First-principles data

At the DFT (LDA) level, Y3Sb2Te (P-3m1) shows a density of states within about 0.2 eV of the Fermi level of 0.298 states/eV per atom, a shear modulus (Hill average) of 41.61 GPa, a Young's modulus (Hill average) of 104.1 GPa, an elastic constant C11 of 123.0 GPa, an elastic constant C12 of 34.93 GPa and an elastic constant C13 of 52.23 GPa.